DFT results

According to derived from a calculation of masses (PBEsol's bands fitted to HSE06's, with spin-orbit coupling), Zn₂GeSe₄ in I4̄2m has a limited electron m*_DOS (HSE06) of 0.24 m0.

According to r2SCAN meta-GGA, Bi₈GaB₂₃S₄₈ in P1 has a heat of formation of -0.5 eV/atom.

At the optB86b-vdW level, Rb₄Br in P3̄m1 shows a heat of formation of -0.7 eV/atom.

At the HSE06 hybrid DFT level, BaTe in Cmcm shows a theoretical E_g^dir of 1.97 eV.